DFT results

α-cristobalite SiO2(101) with 4.9 single silanols per nm², C atom (bonded to H and 3 C; one of 3 alike) of intact adsorbed La(iPrCp)3, coverage 0.61 per nm² / r²SCAN on r²SCAN+rVV10 geometries / ground-state QTAIM charge of C: 0.07 e / final-state partial charge on C from Bader analysis, including the charge of the core hole: -1.07 e / adsorbate Bader electron gain in the core-hole state (overstates charge transfer): 0.06 / CLS_max − CLS_min for C 1s over like atoms (initial state): 0.34 eV